Computed values

compound; space group; system; theory; result
Zr2CuH; I-4m2, No. 119; -; PBEsol, harmonic; "lowest Γ-point optical phonon frequency (PBEsol, negative if imaginary) 119 cm⁻¹; ω_max(Γ) (PBEsol, no NAC) 1247 cm⁻¹; lowest cell-doubling zone-boundary phonon frequency from PBEsol (imaginary frequencies given as negative) -39 cm⁻¹; most negative phonon frequency (PBEsol, 0 if no imaginary modes) -39 cm⁻¹; highest phonon frequency calculated with PBEsol 1256 cm⁻¹"
NbZn2Ga; P4_2/mmc, No. 131; -; PBEsol, harmonic; "lowest Γ-point optical phonon frequency (PBEsol, negative if imaginary) 120 cm⁻¹; ω_max(Γ) (PBEsol, no NAC) 253 cm⁻¹; lowest cell-doubling zone-boundary phonon frequency from PBEsol (imaginary frequencies given as negative) 68 cm⁻¹; most negative phonon frequency (PBEsol, 0 if no imaginary modes) 0 cm⁻¹; highest phonon frequency calculated with PBEsol 274 cm⁻¹; PBEsol mean phonon frequency ⟨ω⟩ 170 cm⁻¹"
LaTiTaO6; P312, No. 149; -; PBEsol, harmonic; "lowest Γ-point optical phonon frequency (PBEsol, negative if imaginary) -15 cm⁻¹; ω_max(Γ) (PBEsol, no NAC) 743 cm⁻¹; lowest cell-doubling zone-boundary phonon frequency from PBEsol (imaginary frequencies given as negative) -10 cm⁻¹; most negative phonon frequency (PBEsol, 0 if no imaginary modes) -15 cm⁻¹; highest phonon frequency calculated with PBEsol 751 cm⁻¹"
LiRh2Sb; Fm-3m; element: Sb; PBEsol, harmonic; "lowest Γ-point optical phonon frequency (PBEsol, negative if imaginary) 169 cm⁻¹; ω_max(Γ) (PBEsol, no NAC) 399 cm⁻¹; lowest cell-doubling zone-boundary phonon frequency from PBEsol (imaginary frequencies given as negative) 95 cm⁻¹; most negative phonon frequency (PBEsol, 0 if no imaginary modes) 0 cm⁻¹; highest phonon frequency calculated with PBEsol 405 cm⁻¹; PBEsol mean phonon frequency ⟨ω⟩ 216 cm⁻¹"
HfAuGa; P6_3mc, No. 186; element: Au; PBEsol, harmonic; "lowest Γ-point optical phonon frequency (PBEsol, negative if imaginary) 79 cm⁻¹; ω_max(Γ) (PBEsol, no NAC) 215 cm⁻¹; lowest cell-doubling zone-boundary phonon frequency from PBEsol (imaginary frequencies given as negative) 54 cm⁻¹; most negative phonon frequency (PBEsol, 0 if no imaginary modes) 0 cm⁻¹; highest phonon frequency calculated with PBEsol 226 cm⁻¹; PBEsol mean phonon frequency ⟨ω⟩ 131 cm⁻¹"
ThO(CO3); Amm2; -; PBEsol, harmonic; "lowest Γ-point optical phonon frequency (PBEsol, negative if imaginary) 143 cm⁻¹; ω_max(Γ) (PBEsol, no NAC) 1444 cm⁻¹; lowest cell-doubling zone-boundary phonon frequency from PBEsol (imaginary frequencies given as negative) 47 cm⁻¹; most negative phonon frequency (PBEsol, 0 if no imaginary modes) 0 cm⁻¹; highest phonon frequency calculated with PBEsol 1586 cm⁻¹; PBEsol mean phonon frequency ⟨ω⟩ 503 cm⁻¹"
K4OCl2; I4/mmm, No. 139; -; PBEsol, harmonic; "lowest Γ-point optical phonon frequency (PBEsol, negative if imaginary) -11 cm⁻¹; ω_max(Γ) (PBEsol, no NAC) 294 cm⁻¹; lowest cell-doubling zone-boundary phonon frequency from PBEsol (imaginary frequencies given as negative) -48 cm⁻¹; most negative phonon frequency (PBEsol, 0 if no imaginary modes) -48 cm⁻¹; highest phonon frequency calculated with PBEsol 350 cm⁻¹"
HfPdAu2; Pmn2_1, No. 31; element: Au; PBEsol, harmonic; "lowest Γ-point optical phonon frequency (PBEsol, negative if imaginary) 61 cm⁻¹; ω_max(Γ) (PBEsol, no NAC) 174 cm⁻¹; lowest cell-doubling zone-boundary phonon frequency from PBEsol (imaginary frequencies given as negative) 43 cm⁻¹; most negative phonon frequency (PBEsol, 0 if no imaginary modes) 0 cm⁻¹; highest phonon frequency calculated with PBEsol 178 cm⁻¹; PBEsol mean phonon frequency ⟨ω⟩ 115 cm⁻¹"
Li7B2; P-6m2, No. 187; -; PBEsol, harmonic; "lowest Γ-point optical phonon frequency (PBEsol, negative if imaginary) 39 cm⁻¹; ω_max(Γ) (PBEsol, no NAC) 675 cm⁻¹; lowest cell-doubling zone-boundary phonon frequency from PBEsol (imaginary frequencies given as negative) 19 cm⁻¹; most negative phonon frequency (PBEsol, 0 if no imaginary modes) 0 cm⁻¹; highest phonon frequency calculated with PBEsol 816 cm⁻¹; PBEsol mean phonon frequency ⟨ω⟩ 335 cm⁻¹"
LiNiZrN2; P3m1, No. 156; -; PBEsol, harmonic; "lowest Γ-point optical phonon frequency (PBEsol, negative if imaginary) 173 cm⁻¹; ω_max(Γ) (PBEsol, no NAC) 529 cm⁻¹; lowest cell-doubling zone-boundary phonon frequency from PBEsol (imaginary frequencies given as negative) 70 cm⁻¹; most negative phonon frequency (PBEsol, 0 if no imaginary modes) -88 cm⁻¹; highest phonon frequency calculated with PBEsol 602 cm⁻¹"
LiSbTeO6; P312, No. 149; element: Li; PBEsol, harmonic; "lowest Γ-point optical phonon frequency (PBEsol, negative if imaginary) 124 cm⁻¹; ω_max(Γ) (PBEsol, no NAC) 653 cm⁻¹; lowest cell-doubling zone-boundary phonon frequency from PBEsol (imaginary frequencies given as negative) 29 cm⁻¹; most negative phonon frequency (PBEsol, 0 if no imaginary modes) 0 cm⁻¹; highest phonon frequency calculated with PBEsol 699 cm⁻¹; PBEsol mean phonon frequency ⟨ω⟩ 377 cm⁻¹"
BaPbLaF7; Imm2, No. 44; -; PBEsol, harmonic; "lowest Γ-point optical phonon frequency (PBEsol, negative if imaginary) -45 cm⁻¹; ω_max(Γ) (PBEsol, no NAC) 394 cm⁻¹; lowest cell-doubling zone-boundary phonon frequency from PBEsol (imaginary frequencies given as negative) -68 cm⁻¹; most negative phonon frequency (PBEsol, 0 if no imaginary modes) -68 cm⁻¹; highest phonon frequency calculated with PBEsol 423 cm⁻¹"
Pd3AuH; Pm-3m, No. 221; -; PBEsol, harmonic; "lowest Γ-point optical phonon frequency (PBEsol, negative if imaginary) 125 cm⁻¹; ω_max(Γ) (PBEsol, no NAC) 347 cm⁻¹; lowest cell-doubling zone-boundary phonon frequency from PBEsol (imaginary frequencies given as negative) 77 cm⁻¹; most negative phonon frequency (PBEsol, 0 if no imaginary modes) 0 cm⁻¹; highest phonon frequency calculated with PBEsol 564 cm⁻¹; PBEsol mean phonon frequency ⟨ω⟩ 192 cm⁻¹"
AcPdH3; Pm-3m; -; PBEsol, harmonic; "lowest Γ-point optical phonon frequency (PBEsol, negative if imaginary) 58 cm⁻¹; ω_max(Γ) (PBEsol, no NAC) 842 cm⁻¹; lowest cell-doubling zone-boundary phonon frequency from PBEsol (imaginary frequencies given as negative) 59 cm⁻¹; most negative phonon frequency (PBEsol, 0 if no imaginary modes) 0 cm⁻¹; highest phonon frequency calculated with PBEsol 952 cm⁻¹; PBEsol mean phonon frequency ⟨ω⟩ 459 cm⁻¹"
Rh2CdH2; I4/mmm, No. 139; element: H; PBEsol, harmonic; "lowest Γ-point optical phonon frequency (PBEsol, negative if imaginary) -247 cm⁻¹; ω_max(Γ) (PBEsol, no NAC) 915 cm⁻¹; lowest cell-doubling zone-boundary phonon frequency from PBEsol (imaginary frequencies given as negative) -275 cm⁻¹; most negative phonon frequency (PBEsol, 0 if no imaginary modes) -281 cm⁻¹; highest phonon frequency calculated with PBEsol 952 cm⁻¹"
CaTh3As4; Pm-3m, No. 221; element: Th; PBEsol, harmonic; "lowest Γ-point optical phonon frequency (PBEsol, negative if imaginary) 66 cm⁻¹; ω_max(Γ) (PBEsol, no NAC) 208 cm⁻¹; lowest cell-doubling zone-boundary phonon frequency from PBEsol (imaginary frequencies given as negative) 43 cm⁻¹; most negative phonon frequency (PBEsol, 0 if no imaginary modes) 0 cm⁻¹; highest phonon frequency calculated with PBEsol 209 cm⁻¹; PBEsol mean phonon frequency ⟨ω⟩ 137 cm⁻¹"
Pt3In2Ga; P6/mmm; -; PBEsol, harmonic; "lowest Γ-point optical phonon frequency (PBEsol, negative if imaginary) -73 cm⁻¹; ω_max(Γ) (PBEsol, no NAC) 221 cm⁻¹; lowest cell-doubling zone-boundary phonon frequency from PBEsol (imaginary frequencies given as negative) -71 cm⁻¹; most negative phonon frequency (PBEsol, 0 if no imaginary modes) -73 cm⁻¹; highest phonon frequency calculated with PBEsol 241 cm⁻¹"
LiCo2Ge; Fm-3m; -; PBEsol, harmonic; "lowest Γ-point optical phonon frequency (PBEsol, negative if imaginary) 233 cm⁻¹; ω_max(Γ) (PBEsol, no NAC) 511 cm⁻¹; lowest cell-doubling zone-boundary phonon frequency from PBEsol (imaginary frequencies given as negative) 116 cm⁻¹; most negative phonon frequency (PBEsol, 0 if no imaginary modes) 0 cm⁻¹; highest phonon frequency calculated with PBEsol 512 cm⁻¹; PBEsol mean phonon frequency ⟨ω⟩ 279 cm⁻¹"
LiSc(CN2)2; P2/m, No. 10; -; PBEsol, harmonic; "lowest Γ-point optical phonon frequency (PBEsol, negative if imaginary) 144 cm⁻¹; ω_max(Γ) (PBEsol, no NAC) 2061 cm⁻¹; lowest cell-doubling zone-boundary phonon frequency from PBEsol (imaginary frequencies given as negative) 56 cm⁻¹; most negative phonon frequency (PBEsol, 0 if no imaginary modes) 0 cm⁻¹; highest phonon frequency calculated with PBEsol 2229 cm⁻¹; PBEsol mean phonon frequency ⟨ω⟩ 558 cm⁻¹"
TiIn; P4/mmm, No. 123; -; PBEsol, harmonic; "lowest Γ-point optical phonon frequency (PBEsol, negative if imaginary) 172 cm⁻¹; ω_max(Γ) (PBEsol, no NAC) 240 cm⁻¹; lowest cell-doubling zone-boundary phonon frequency from PBEsol (imaginary frequencies given as negative) 92 cm⁻¹; most negative phonon frequency (PBEsol, 0 if no imaginary modes) 0 cm⁻¹; highest phonon frequency calculated with PBEsol 275 cm⁻¹; PBEsol mean phonon frequency ⟨ω⟩ 164 cm⁻¹"
LaB2N3; Cm, No. 8; -; PBEsol, harmonic; "lowest Γ-point optical phonon frequency (PBEsol, negative if imaginary) 204 cm⁻¹; ω_max(Γ) (PBEsol, no NAC) 1180 cm⁻¹; lowest cell-doubling zone-boundary phonon frequency from PBEsol (imaginary frequencies given as negative) 50 cm⁻¹; most negative phonon frequency (PBEsol, 0 if no imaginary modes) 0 cm⁻¹; highest phonon frequency calculated with PBEsol 1336 cm⁻¹; PBEsol mean phonon frequency ⟨ω⟩ 598 cm⁻¹"
Zr2RuSi2; P4/mbm, No. 127; -; PBEsol, harmonic; "lowest Γ-point optical phonon frequency (PBEsol, negative if imaginary) 69 cm⁻¹; ω_max(Γ) (PBEsol, no NAC) 447 cm⁻¹; lowest cell-doubling zone-boundary phonon frequency from PBEsol (imaginary frequencies given as negative) 79 cm⁻¹; most negative phonon frequency (PBEsol, 0 if no imaginary modes) 0 cm⁻¹; highest phonon frequency calculated with PBEsol 456 cm⁻¹; PBEsol mean phonon frequency ⟨ω⟩ 238 cm⁻¹"
L21 LaAg2In; -; -; PBEsol, harmonic; "lowest Γ-point optical phonon frequency (PBEsol, negative if imaginary) 81 cm⁻¹; ω_max(Γ) (PBEsol, no NAC) 135 cm⁻¹; lowest cell-doubling zone-boundary phonon frequency from PBEsol (imaginary frequencies given as negative) -16 cm⁻¹; most negative phonon frequency (PBEsol, 0 if no imaginary modes) -16 cm⁻¹; highest phonon frequency calculated with PBEsol 145 cm⁻¹"
SrZrN2; R-3m, No. 166; -; PBEsol, harmonic; "lowest Γ-point optical phonon frequency (PBEsol, negative if imaginary) 102 cm⁻¹; ω_max(Γ) (PBEsol, no NAC) 587 cm⁻¹; lowest cell-doubling zone-boundary phonon frequency from PBEsol (imaginary frequencies given as negative) 43 cm⁻¹; most negative phonon frequency (PBEsol, 0 if no imaginary modes) 0 cm⁻¹; highest phonon frequency calculated with PBEsol 614 cm⁻¹; PBEsol mean phonon frequency ⟨ω⟩ 292 cm⁻¹"